DFT results

K$_2$H$_6$PbO$_6$ (R$\bar{3}$), Se dopant on an O site (SeO), sublattice concentration 1/24 | MACE-MPA-0+D3(BJ) (machine-learned potential) | ΔE$_{sub}$: 2.94 eV